Cs3BS2O (space group Pm) by MACE-MPA-0 (machine-learned potential) (remark: doubtful: the cell and its end members may not have kept one structure) → enthalpy of mixing ΔH_mix from the P63/m end members Cs3BO3 and Cs3BS3 22.49 meV atom⁻¹